At the r²SCAN level, Ag2CoTi2S6 in C2/m shows an electric field gradient (EFG) Vzz at silver nuclei of -19.7 ×10²¹ V/m², a (Vxx − Vyy)/Vzz at the Ag site of 0.09, an electric field gradient (EFG) Vzz at cobalt nuclei of 2.35 ×10²¹ V/m², a (Vxx − Vyy)/Vzz at the Co site of 0.52, an unsigned quadrupole coupling constant (QCC) of Co of 23.9 MHz and a max. NQR freq. (Co) of 4.97 MHz.
According to r²SCAN, BaZnGe in P-6m2 has an electric field gradient (EFG) Vzz at barium nuclei of -8.47 ×10²¹ V/m², a (Vxx − Vyy)/Vzz at the Ba site of 0.00, an unsigned quadrupole coupling constant (QCC) of Ba of 48.3 MHz, a max. NQR freq. (Ba) of 24.2 MHz, an electric field gradient (EFG) Vzz at zinc nuclei of 10.7 ×10²¹ V/m² and a (Vxx − Vyy)/Vzz at the Zn site of 0.00.
According to r2SCAN+rVV10, Ho5Sb3 in P63/mcm has an electric field gradient (EFG) Vzz at antimony nuclei of 6.65 ×10²¹ V/m², a (Vxx − Vyy)/Vzz at the Sb site of 0.22, an unsigned quadrupole coupling constant (QCC) of Sb of 87.4 MHz and a max. NQR freq. (Sb) of 26.0 MHz.
According to r²SCAN, Sr2BiGaO5 in Cmc21 has an electric field gradient (EFG) Vzz at bismuth nuclei of -13.9 ×10²¹ V/m², a (Vxx − Vyy)/Vzz at the Bi site of 0.40, an unsigned quadrupole coupling constant (QCC) of Bi of 142 MHz, a max. NQR freq. (Bi) of 23.3 MHz, an electric field gradient (EFG) Vzz at gallium nuclei of 2.92 ×10²¹ V/m² and a (Vxx − Vyy)/Vzz at the Ga site of 0.22.
At the r²SCAN level, Sc4PS2 in Cmcm shows an electric field gradient (EFG) Vzz at phosphorus nuclei of 4.34 ×10²¹ V/m², a (Vxx − Vyy)/Vzz at the P site of 0.54, an electric field gradient (EFG) Vzz at sulfur nuclei of -1.05 ×10²¹ V/m², a (Vxx − Vyy)/Vzz at the S site of 0.04, an unsigned quadrupole coupling constant (QCC) of S of 1.75 MHz and a max. NQR freq. (S) of 0.877 MHz.
According to r²SCAN, Ca9Fe2N8 in C2/m has an electric field gradient (EFG) Vzz at iron nuclei of -3.17 ×10²¹ V/m² and a (Vxx − Vyy)/Vzz at the Fe site of 0.34.
At the r²SCAN level, Ca2Y5Fe2 in Cmce shows an electric field gradient (EFG) Vzz at calcium nuclei of -1.71 ×10²¹ V/m², a (Vxx − Vyy)/Vzz at the Ca site of 0.16, an unsigned quadrupole coupling constant (QCC) of Ca of 1.68 MHz, a max. NQR freq. (Ca) of 0.360 MHz, an electric field gradient (EFG) Vzz at iron nuclei of -3.74 ×10²¹ V/m² and a (Vxx − Vyy)/Vzz at the Fe site of 0.25.
At the r²SCAN level, FeRu3 in Pmmn shows an electric field gradient (EFG) Vzz at iron nuclei of -0.81 ×10²¹ V/m² and a (Vxx − Vyy)/Vzz at the Fe site of 0.43.
At the r²SCAN level, SrPtO3 in P63mc shows an electric field gradient (EFG) Vzz at strontium nuclei of 1.01 ×10²¹ V/m², a (Vxx − Vyy)/Vzz at the Sr site of 0.00, an unsigned quadrupole coupling constant (QCC) of Sr of 7.41 MHz, a max. NQR freq. (Sr) of 1.24 MHz, an electric field gradient (EFG) Vzz at oxygen nuclei of -12.7 ×10²¹ V/m² and a (Vxx − Vyy)/Vzz at the O site of 0.36.
According to r²SCAN, CeZn2Al2 in I4/mmm has an electric field gradient (EFG) Vzz at aluminum nuclei of -1.87 ×10²¹ V/m², a (Vxx − Vyy)/Vzz at the Al site of 0.01, an unsigned quadrupole coupling constant (QCC) of Al of 6.61 MHz and a max. NQR freq. (Al) of 1.98 MHz.
According to r2SCAN+U, Ca2NbVO6 in P21/c has an electric field gradient (EFG) Vzz at calcium nuclei of -2.04 ×10²¹ V/m², a (Vxx − Vyy)/Vzz at the Ca site of 0.25, an unsigned quadrupole coupling constant (QCC) of Ca of 2.02 MHz, a max. NQR freq. (Ca) of 0.429 MHz, an electric field gradient (EFG) Vzz at niobium nuclei of -4.52 ×10²¹ V/m² and a (Vxx − Vyy)/Vzz at the Nb site of 0.62.
At the r²SCAN level, ZrV4Mo5 in P4/mmm shows an electric field gradient (EFG) Vzz at zirconium nuclei of -3.75 ×10²¹ V/m², a (Vxx − Vyy)/Vzz at the Zr site of 0.00, an unsigned quadrupole coupling constant (QCC) of Zr of 16.0 MHz and a max. NQR freq. (Zr) of 4.79 MHz.
According to r2SCAN+rVV10, La6Sn2SbTe3 in C2/m has an electric field gradient (EFG) Vzz at tin nuclei of 1.45 ×10²¹ V/m², a (Vxx − Vyy)/Vzz at the Sn site of 0.03, an electric field gradient (EFG) Vzz at antimony nuclei of 2.29 ×10²¹ V/m², a (Vxx − Vyy)/Vzz at the Sb site of 0.66, an unsigned quadrupole coupling constant (QCC) of Sb of 30.1 MHz and a max. NQR freq. (Sb) of 8.42 MHz.
According to r²SCAN, CaFe6Al6 in Immm has an electric field gradient (EFG) Vzz at calcium nuclei of -1.09 ×10²¹ V/m², a (Vxx − Vyy)/Vzz at the Ca site of 0.01, an unsigned quadrupole coupling constant (QCC) of Ca of 1.08 MHz and a max. NQR freq. (Ca) of 0.231 MHz.
At the r2SCAN+U level, Ag2MnO2(PO4) in C2/m shows an electric field gradient (EFG) Vzz at silver nuclei of -5.90 ×10²¹ V/m², a (Vxx − Vyy)/Vzz at the Ag site of 0.80, an electric field gradient (EFG) Vzz at manganese nuclei of 6.88 ×10²¹ V/m², a (Vxx − Vyy)/Vzz at the Mn site of 0.85, an unsigned quadrupole coupling constant (QCC) of Mn of 54.9 MHz and a max. NQR freq. (Mn) of 14.9 MHz.
According to r2SCAN+U, AgCoScF6 in P-31c has an electric field gradient (EFG) Vzz at scandium nuclei of 2.42 ×10²¹ V/m², a (Vxx − Vyy)/Vzz at the Sc site of 0.00, an unsigned quadrupole coupling constant (QCC) of Sc of 12.9 MHz, a max. NQR freq. (Sc) of 2.75 MHz, an electric field gradient (EFG) Vzz at fluorine nuclei of -4.62 ×10²¹ V/m² and a (Vxx − Vyy)/Vzz at the F site of 0.56.
At the r²SCAN level, Cu2HfTeSeS in C2/m shows an electric field gradient (EFG) Vzz at hafnium nuclei of -13.3 ×10²¹ V/m², a (Vxx − Vyy)/Vzz at the Hf site of 0.46, an unsigned quadrupole coupling constant (QCC) of Hf of 1081 MHz, a max. NQR freq. (Hf) of 226 MHz, an electric field gradient (EFG) Vzz at tellurium nuclei of -10.6 ×10²¹ V/m² and a (Vxx − Vyy)/Vzz at the Te site of 0.70.
At the r2SCAN+rVV10 level, K3Pb2NpS6 in C2/m shows an electric field gradient (EFG) Vzz at lead nuclei of -1.35 ×10²¹ V/m² and a (Vxx − Vyy)/Vzz at the Pb site of 0.89.
According to r²SCAN, LaEuZr2O7 in Imma has an electric field gradient (EFG) Vzz at lanthanum nuclei of -11.9 ×10²¹ V/m², a (Vxx − Vyy)/Vzz at the La site of 0.00, an unsigned quadrupole coupling constant (QCC) of La of 59.5 MHz and a max. NQR freq. (La) of 12.8 MHz.
At the r²SCAN level, MnPdCu2 in Pmmn shows an electric field gradient (EFG) Vzz at manganese nuclei of 0.54 ×10²¹ V/m², a (Vxx − Vyy)/Vzz at the Mn site of 0.17, an unsigned quadrupole coupling constant (QCC) of Mn of 4.29 MHz, a max. NQR freq. (Mn) of 1.28 MHz, an electric field gradient (EFG) Vzz at palladium nuclei of 3.68 ×10²¹ V/m² and a (Vxx − Vyy)/Vzz at the Pd site of 0.47.
At the r²SCAN level, Rb4Au7Sn2 in R-3m shows an electric field gradient (EFG) Vzz at tin nuclei of 6.54 ×10²¹ V/m² and a (Vxx − Vyy)/Vzz at the Sn site of 0.00.
According to r²SCAN, Y2AgSi2 in P4/mbm has an electric field gradient (EFG) Vzz at yttrium nuclei of 4.78 ×10²¹ V/m², a (Vxx − Vyy)/Vzz at the Y site of 0.84, an electric field gradient (EFG) Vzz at silver nuclei of 0.25 ×10²¹ V/m², a (Vxx − Vyy)/Vzz at the Ag site of 0.00, an electric field gradient (EFG) Vzz at silicon nuclei of -3.85 ×10²¹ V/m² and a (Vxx − Vyy)/Vzz at the Si site of 0.28.
At the r²SCAN level, ordered Ta0.5Nb0.5Cr2 in F-43m shows an electric field gradient (EFG) Vzz at tantalum nuclei of 0.00 ×10²¹ V/m², an electric field gradient (EFG) Vzz at niobium nuclei of 0.00 ×10²¹ V/m², an electric field gradient (EFG) Vzz at chromium nuclei of -1.71 ×10²¹ V/m², a (Vxx − Vyy)/Vzz at the Cr site of 0.00, an unsigned quadrupole coupling constant (QCC) of Cr of 6.19 MHz and a max. NQR freq. (Cr) of 3.09 MHz.
At the r²SCAN level, ZrNbCr4 in F-43m shows an electric field gradient (EFG) Vzz at zirconium nuclei of 0.00 ×10²¹ V/m², an electric field gradient (EFG) Vzz at niobium nuclei of 0.00 ×10²¹ V/m², an electric field gradient (EFG) Vzz at chromium nuclei of -1.31 ×10²¹ V/m², a (Vxx − Vyy)/Vzz at the Cr site of 0.00, an unsigned quadrupole coupling constant (QCC) of Cr of 4.76 MHz and a max. NQR freq. (Cr) of 2.38 MHz.